Simulation summary

When orthorhombic Ag1 Au1 Bi2 In2 (F222) is calculated with PBEsol, the formation energy from the elements is -0.03 eV per atom.
When Zr3IrCoNiAl3 (P-6) is calculated with WC, the formation energy from the elements is -0.73 eV per atom.
When In5Al2As4Bi3 (R3m) is calculated with r²SCAN+D3(BJ), the formation energy from the elements is -0.19 eV per atom.
In experiments on MgTi2O5 (Cmcm), the formation enthalpy is -2509.3 kJ/mol (298 K, solution calorimetry). When karrooite (MgTi2O5) is calculated with PBEsol, the formation energy from the elements is -3.08 eV per atom.